Computed values

Co2AlGe (Fm-3m), Si incorporated on the Al sublattice (SiAl), 1 in 8 by r2SCAN+rVV10 -> density of states within about 0.4 eV of the Fermi level 0.274 states/eV per atom, spin polarisation near the Fermi level 38.81 %, net spin moment of the cell 11.48 μB, largest spin moment on one atom 0.853 μB